First-principles data

| Formula | Space group | Case | Theory | Remark | Metastable (3-/4-) transition level above the valence band [eV] | Metastable (3-/4-) transition level below the conduction band [eV] |
|---|---|---|---|---|---|---|
| monoclinic HfO2 | P21/c | Hf vacancy | DFT-HSE06 | v_Hf(-4) may not be converged | 1.89 | 3.80 |